First-principles data

Sb4O7 (P-1); r²SCAN-L; computed E_gap 2.7 eV
Cu2V (Cmcm), in the VAu2 lattice; HSE06 (remark: doubtful: the cell isn't fully relaxed); computed E_gap 0.0 eV